TlCaHfF7 (Cmcm, #63)
functional: r2SCAN shifted to the HSE06 gap
refractive index extrapolated to infinite wavelength: 1.58
ε_inf: 2.51
optical constant n at 589 nm: 1.60
zero-frequency electronic birefringence Δn(0): 0.009
birefringence at a wavelength of 589 nm: 0.010
Abbe number: 53